Calculations on a neutral Te antisite on the S site (site 3 of 3) in Mo₂V₂S₃Te₅ (P3m1) (36-atom host supercell, chemical potentials taken from the elemental phases) with HSE06 (remark: doubtful: it includes the strain energy of another functional's geometry) yield a formation energy of 0.5 eV.
With r²SCAN, we obtain for a neutral Te self-interstitial in MgCdZn₄Te₆ (Pmm2) (24-atom host supercell, chemical potentials taken from the elemental phases) a formation energy of 2.2 eV.
With PBEsol, we obtain for a neutral H interstitial in TiNbMo6 (Amm2) (32-atom cell, from the pure elements) a formation energy of 0.0 eV.
Calculations on a neutral Ca vacancy in CaLaNi4In2 (Pmm2) (32-atom cell, from the pure elements) with LDA (remark: doubtful: it includes the strain energy of another functional's geometry) yield a formation energy of 3.2 eV.
With HSE06, we obtain for a neutral Ca antisite on the Pd site (site 3 of 3) in Ca₆Pd₅Ag (Cmmm) (36-atom host supercell, chemical potentials taken from the elemental phases) (remark: doubtful: it includes the strain energy of another functional's geometry) a formation energy of 2.4 eV.
Calculations on a neutral vacancy on the Cd sublattice in Cd₄Al₆O₁₂S (I4̄3m) (46-atom host supercell, chemical potentials taken from the elemental phases) with MACE-MPA-0 (machine-learned potential) yield a formation energy of 3.1 eV.
With TPSS, we obtain for a neutral Hf-on-Si antisite in HfSnSi2O8 (Cmmm) (24-atom cell, from the pure elements) (remark: doubtful: it includes the strain energy of another functional's geometry) a formation energy of -1.8 eV.
Calculations on a neutral Y interstitial in Y8CN3 (R-3m) (48-atom cell, from the pure elements) with LDA (remark: doubtful: it includes the strain energy of another functional's geometry) yield a formation energy of 2.7 eV.
Calculations on a neutral vacancy on the Ru sublattice (next to 8 Al, 1 Ni and 5 Ru) in Ru₂NiCuAl₂ (P4mm) (24-atom host supercell, chemical potentials taken from the elemental phases) with PET-OMat-S (machine-learned potential) yield a formation energy of 1.2 eV.
With r²SCAN, we obtain for a neutral In vacancy (site 4 of 4) in In4P3As (P3m1) (32-atom cell, from the pure elements) a formation energy of 4.5 eV.
Calculations on a neutral vacancy on the Bi sublattice in CaRuBi₂O₈ (P2/m) (24-atom host supercell, chemical potentials taken from the elemental phases) with r²SCAN yield a formation energy of 5.9 eV.
Calculations on a neutral Ge antisite on the Mn site in YCuMnGe₂ (I4̄m2) (25-atom host supercell, chemical potentials taken from the elemental phases) with MACE-MPA-0 (machine-learned potential) yield a formation energy of 1.4 eV.